## MgZnF<sub>4</sub> (No. 65), +1.6% [010] uniaxial strain, lateral dimensions fixed
PET-MAD-S 1.6 (machine-learned potential) results
energy relative to the unstrained cell: 1.789 meV/atom
uniaxial stress, positive in tension: 3.116 GPa

## BeZnO2 (P3m1), +1.5% biaxial strain in the (0001) plane, other dimensions held
DFT (PBE) results
remark: without LO-TO splitting
highest zone-center phonon: 803 cm-1

## ZrCr<sub>4</sub>N<sub>5</sub> (No. 139)
PET-OMat-S (machine-learned potential) results
lowest optical phonon at the zone centre (negative if imaginary): -139.3 cm⁻¹

## Pt<sub>7</sub>NiGe<sub>3</sub>Si<sub>5</sub> (No. 6), -2.4% isotropic strain within the (001) plane
DFT (PBEsol) results
volume: 14.8 Å³/atom

## K₂NaAsCl₆ (Fm3̄m), 4 GPa
DFT (PBE) results
volume: 24.9 Å³/atom

## Ga<sub>2</sub>SeS (No. 187)
PBE+D3(BJ) results
lattice constant a: 3.680 Å
lattice constant c: 15.67 Å
density: 4.527 g/cm³
mean distance to the nearest neighbour: 2.406 Å

## α-Ti (P63/mmc), +3% uniaxial strain along [11-20]
DFT (PBEsol) results
density of states within about 0.2 eV of the Fermi level: 1.123 states/eV per atom
mean Fermi velocity: 2.687 10⁵ m/s
energy relative to the unstrained cell: 4.797 meV/atom
uniaxial stress, positive in tension: 2.794 GPa

## PbHgSe<sub>2</sub>, isolated sheet
PBEsol+D3 results
lowest optical phonon at the zone centre (negative if imaginary): 11.50 cm⁻¹